According to HISS, interstitial In near the interface of amorphous SiO2 on amorphous InGaZnO4 (model 2) (0.6 Å into the amorphous SiO2 from interface 1, bonded to 6 O at charge +3, bonded to 6 O at charge +1, Fermi level at the VBM of amorphous InGaZnO4, against tetragonal In) (remark: one site in one model; includes a wider rearrangement of the stack; not converged with the cell's size; a hybrid's energy for a metal is a doubtful reference; not checked against measurements) has a formation energy (charge +3) of -8.70 eV.
According to DFT-r2SCAN, C on As's site next to interstitial H in cubic BAs (space group F-43m) (charge -1, C3v symmetry, local vibrational mode: the 6th highest of 7 found about its light atoms, in a phonon gap) (remark: further local modes may be missing) has a share of the mode's kinetic energy (on the defect's C) of 0.70, a share of the mode's kinetic energy (on a B 1.21 Å from the defect's H) of 0.06, a share of the mode's kinetic energy (on a B 1.64 Å from the defect's C, the highest in share of 3 such) of 0.03, a share of the mode's kinetic energy (on a B 1.64 Å from the defect's C, the 2nd highest in share of 3 such) of 0.03, a share of the mode's kinetic energy (on a B 1.64 Å from the defect's C, the 3rd highest in share of 3 such) of 0.03 and an angle of the motion from a ⟨111⟩ direction (for the defect's C) of 1 degrees.
According to B3LYP-D4/C-PCM, the third saddle point on the path by which H3PO4 cleaves the Si–N bond of the silicon nitride model compound Si(NH2)2(OH)-NHSiH3 in water (no further explicit waters, etchant at 1 mol/L, associative path; at this point: H transfer) has a Si-N distance (bond to the leaving group) of 1.815 Å and a magnitude of the imaginary frequency of 919 cm-1.
According to r2SCAN+rVV10, the 6-cation-layer free-standing (0001) slab of hexagonal wurtzite GaN (P63mc) (2×2 cell, with 1 × (N³⁻ added on the positive face and N³⁻ taken off on the negative face) per 35 Å² cell) (remark: not checked against measurements; unsure, as the film's gap is nearly or fully closed in r2SCAN+rVV10) has a surface energy (mean of both faces) of 3.03 J/m2, an energy relative to the bulk wurtzite (P63mc) phase of 554.3 meV per cation, an energy change from the bare film (per pair of charges put on the faces, negative if favorable) of -2.073 eV and a vacuum level at the polarization's positive face minus that at its negative face of -1.10 eV.
According to r2SCAN+rVV10, gallium- and vanadium-doped TiO2 anatase (1 Ga and 1 V in place of titanium in 16 formula units) (lowest arrangement found, stress-free, space group P1) (remark: not checked against measurements) has an effective coordination number of V of 5.2, a largest displacement of V from its ideal site of 0.20 Å, a mean bond length of Ga of 1.964 Å, a shortest bond of Ga of 1.920 Å, an effective coordination number of Ga of 5.7 and a largest displacement of Ga from its ideal site of 0.05 Å.
According to DD-RSH-CAM, a Be atom occupying an Al lattice site in cubic ordered Ga0.25Al0.75P (space group P-43m, #215) (an ordered alloy) (remark: this method missed its lab check) has a highest stable charge of 0.00 e and a lowest stable charge of -1 e.
At the level of a mean-field microkinetic model on optB88-vdW//rev-vdW-DF2 (worse than guessing on published processes), thermal ALD of MoSi2 on Mo/Si-terminated tetragonal MoSi2(110) from MoF5, then SiH4 (doses: 10 Pa for 2 s then 100 Pa for 10 s, with 5 s purges) (remark: this model missed its lab check; growth from the precursor alone may be false; some by-products' volatility is assumed; a dose's limit may be the assumed depth at some temperatures) shows a lowest temperature of the ALD window (scanned from 50 to 400 °C) of 75 °C and a highest temperature of the ALD window (scanned from 50 to 400 °C) of 400 °C.
At the DFT-HSE06 level, the complex formed by a Si atom occupying an Al lattice site and a N atom occupying an O lattice site in theta-Al2O3 (charge +1, spin 1/2, on the Al site with 4 O at a mean 1.77 Å and the O site with 3 Al at a mean 1.79 Å, about C1 symmetry, nucleus: N with 1 Si at 1.72 Å and 2 Al at 1.86 to 1.97 Å, part of the defect and with the most spin) shows a net p spin on the atom (in its PAW sphere) of 0.542 electrons.
At the HSE06 at r2SCAN's lattice level, the complex formed by a vacancy on the As sublattice and a N atom occupying an As lattice site in zinc-blende GaAs (space group F-43m, #216) (charge +1, C1 symmetry) (remark: the cell may be too small) shows a bond length N-Ga (the shortest at the defect, 64-site cell, one k-point) of 1.961 Å.
At the DD-r2SCAN + one-dimensional multiphonon theory with HSE06 coupling level, a Ni atom occupying a La lattice site in hexagonal La2O3 (net spin 2 μB at charge -1 and 1 μB at charge -2, in a metastable form at charge -2) (remark: it has rearranged away from the named sites; one vibration describes it poorly; such values missed their lab check badly, and real capture can be far faster) shows a direct multiphonon capture cross-section at 300 K (electron capture at charge -1) of 4.6e-15 cm².
At the rev-vdW-DF2 level, an ordered monolayer of the thiol C6H6S (R-SH → RS* + ½ H2, R = phenyl) on bare Ir(111) (4.49 molecules per nm², 2 per cell) (remark: this kind of calculation missed its lab check; such tilts were far too large) shows a mean tilt of the tails from the surface normal of 27 degrees.
According to DFT-HSE06, the complex formed by Zn on the Ga site and a Sn atom occupying a Ga lattice site in monoclinic Ga1 In1 O4 Zn1 (space group P2/m, #10) (Ga and Zn ordered in rows, charge +1, spin 1/2, about C1 symmetry, nucleus: Zn with 4 O at 1.93 to 1.97 Å, 2.54 Å from the atom with the most spin) (remark: the isotropic part lacks core polarization) has an isotropic ⁶⁷Zn hyperfine coupling a of -17.1 MHz and an axial ⁶⁷Zn hyperfine coupling b (A∥ = a + 2b) of 2.15 MHz.
At the rev-vdW-DF2 level, CH3NC(CH2)NCH3 adsorbed on Si-terminated CoSi2(111) precovered with 5.4 Cl per nm² (1.12 nm² cell) (remark: the surface itself rearranges; the layer rearranges into a lower form than its reference) shows a work function change on adsorption of -0.57 eV.
According to PBEsol ΔSCF on HSE06 geometries, a Zr atom (bonded to 1 H at 2.04 Å and 6 O at 2.05 to 2.28 Å; bonded to the added H; 1.4 Å into the orthorhombic Hf0.5Zr0.5O2 from the interface) at an O vacancy with added 2 H (charge 0; 0.3 Å into the amorphous SiO2 from the interface) in a stack of orthorhombic Hf0.5Zr0.5O2(100) on amorphous SiO2 (remark: atoms' shifts narrowly missed their lab check; one small model of the interface; the alloy is an ordered stand-in; atoms move off their sites) has a core-level Zr 3d binding-energy shift (relative to the same atom without the defect) of -0.14 eV, an initial-state part of the Zr 3d shift (relative to the same atom without the defect) of -0.04 eV and a final-state (screening) part of the Zr 3d shift (relative to the same atom without the defect) of -0.10 eV.
At the r2SCAN molecular dynamics level, one impact of a neutral 25 eV Ar atom on reconstructed bare β-Si3N4(0001) (incident along the normal, aimed at a point 0.1 Å from the highest atom, which is N, on a line that passes 0.10 Å from N at the top and 1.47 Å from Si 0.6 Å below the top, slab at 0 K, depths below the host's highest atom, negative above it) (remark: one trajectory, not a mean) shows a kinetic energy of the projectile (at 57.2 fs) of 0.82 eV, a kinetic energy of the projectile (at 97.9 fs) of 0.30 eV, a kinetic energy of the projectile (at 165 fs) of 1.14 eV, a kinetic energy of the projectile (at 215.3 fs) of 1.31 eV, a kinetic energy of the projectile (at 265.8 fs) of 1.31 eV and a kinetic energy of the projectile (at 317.6 fs) of 1.34 eV.
According to HSE06 on r2SCAN geometries, an O atom (bonded to 3 Ga at 1.82 to 2.09 Å) (the higher in coupling of 2 such) in amorphous Ga2O3 (defect-free, quenched sample 6) (remark: such values missed their lab check; a learned potential made the glass) has a quadrupole coupling C_Q of ¹⁷O of 5.79 MHz.